Simulation summary

## Ba3P4(010) surface in Fdd2, 18.3 Å slab
PBE+D4 results
remark: doubtful: it includes the strain energy of another functional's geometry
E_surf: 0.58 J/m2

## AlAsAuBr(010) surface in Cc, 13.7 Å slab
r²SCAN+D4 results
remark: doubtful: it includes the strain energy of another functional's geometry
E_surf: 0.42 J/m2

## GeNiPtSi(100) surface in Pmn21, 3.6 Å slab
DFT (PBE) results
E_surf: 1.09 J/m2

## SeTi(100) surface in Pnma, 12.8 Å slab
DFT (LDA) results
remark: doubtful: it includes the strain energy of another functional's geometry
E_surf: 1.95 J/m2

## ordered Hf0.5Ti0.5O2(010) surface in P21/m, 3.8 Å slab
DFT (PBE) results
remark: doubtful: it includes the strain energy of another functional's geometry
E_surf: 0.45 J/m2

## RuNiSi4 in R-3m, (11-20) surface, 7.7 Å film
MACE-MPA-0 (machine-learned potential) results
E_surf: 1.22 J/m2

## hcp Fe(0001) surface, 9.6 Å slab
DFT (LDA) results
remark: doubtful: it includes the strain energy of another functional's geometry
E_surf: 3.59 J/m2
observed: Fe (bcc, Im-3m): mean surface energy = 2.1 J/m²

## NbO4Ti(100) surface in Cmmm, 6.6 Å slab
PET-OMat-S (machine-learned potential) results
E_surf: 0.46 J/m2

## antifluorite Mg2Sn in Fm-3m, (111) surface, 15.6 Å film
PET-OMat-S (machine-learned potential) results
E_surf: 0.43 J/m2

## WC-type CTa(11-20) surface, 10.7 Å slab
DFT (PBE) results
E_surf: 2.49 J/m2
observed: CTa (phase not stated): mean surface energy = 1.29 J/m² (1373 K)

## HfReSi(10-10) surface in P-62m, 12.0 Å slab
optB88-vdW results
remark: doubtful: it includes the strain energy of another functional's geometry
E_surf: 2.98 J/m2

## MnS2Zn(110) surface in P4/mmm, 9.8 Å slab
DFT (r2SCAN) results
remark: doubtful: it includes the strain energy of another functional's geometry
E_surf: 0.29 J/m2

## CdHgSTe(11-20) surface in R3m, 8.7 Å slab
PET-OMat-S (machine-learned potential) results
E_surf: 0.10 J/m2

## ScGe in Cmcm, (001) surface, 5.6 Å film
DFT (PBE) results
remark: doubtful: it includes the strain energy of another functional's geometry
E_surf: 1.22 J/m2

## MoPt2-type Pt2V(001) surface, 8.4 Å slab
MEAM (force field) results
E_surf: 2.90 J/m2

## CsRbF2 in R-3m, (11-20) surface, 8.4 Å film
PET-OMAD-S (machine-learned potential) results
E_surf: 0.27 J/m2

## In3Al2P4As in R3m, (11-20) surface, 4.0 Å film
DFT (LDA) results
E_surf: 0.67 J/m2

## GeNiRuSi(001) surface in P21, 4.7 Å slab
DFT (PBEsol) results
E_surf: 1.86 J/m2

## AuGe2SbTe5(11-20) surface in P3m1, 4.2 Å slab
DFT (PBEsol) results
E_surf: 0.24 J/m2

## fergusonite LaNbO4(010) surface, 17.1 Å slab
MACE-MPA-0+D3(BJ) (machine-learned potential) results
E_surf: 1.17 J/m2

## C2SiTi(11-20) surface in P3m1, 4.9 Å slab
DFT (PBEsol) results
E_surf: 2.24 J/m2

## ordered Sn0.5Ge0.5O2(110) surface in I41md, 7.0 Å slab
PBE+D3 results
remark: doubtful: it includes the strain energy of another functional's geometry
E_surf: 1.09 J/m2

## hexagonal close-packed Lu(0001) surface, 8.2 Å slab
MS2 results
remark: doubtful: it includes the strain energy of another functional's geometry
E_surf: 1.29 J/m2

## CuTi(11-20) surface in P-6m2, 6.6 Å slab
DFT (PBEsol) results
E_surf: 1.82 J/m2

## NiCo2Si6 in Immm, (100) surface, 3.8 Å film
DFT (LDA) results
remark: doubtful: it includes the strain energy of another functional's geometry
E_surf: 1.94 J/m2

## BeFeNiSi in F-43m, (110) surface, 5.7 Å film
PET-OMat-S (machine-learned potential) results
E_surf: 2.05 J/m2

## LaPd2Sb2(100) surface in P4/nmm, 6.9 Å slab
DFT (LDA) results
E_surf: 1.02 J/m2

## CoAuSi2 in Pmn21, (100) surface, 3.5 Å film
DFT (PBEsol) results
E_surf: 1.43 J/m2

## ordered Mg0.25Cd0.75O(010) surface in Cm, 8.9 Å slab
PET-MAD-S 1.6 (machine-learned potential) results
E_surf: 1.00 J/m2

## Ga2SiTe(11-20) surface in P3m1, 4.1 Å slab
DFT (PBE) results
E_surf: 0.37 J/m2

## ordered Sc0.5In0.5N(110) surface in P4/mmm, 9.1 Å slab
PET-OMAD-S+D3(BJ) (machine-learned potential) results
E_surf: 1.60 J/m2

## ZrNiSi2 in Pmn21, (100) surface, 9.7 Å film
DFT (PBEsol) results
remark: doubtful: it includes the strain energy of another functional's geometry
E_surf: 1.61 J/m2